Calculated properties

## Ba₃In₂ (P4₃2₁2)
r²SCAN results
In–In nearest-neighbor distance: 2.91 Å
dNN(Ba–In): 3.53 Å
Ba–Ba nearest-neighbor distance: 3.78 Å

## LaLi₃Sb₂ (P-3m1)
r²SCAN results
electron effective mass in the ab plane: 0.31 m_e
electron effective mass along c: 0.43 m_e

## La3Zn4Sn2 (C2/m)
r²SCAN results
main component Vzz of the EFG tensor at Sn: -8.44 ×10²¹ V/m²
η of the EFG at Sn: 0.23

## CFN₂Y (P2₁/m)
r²SCAN results
volume: 12.2 Å3/atom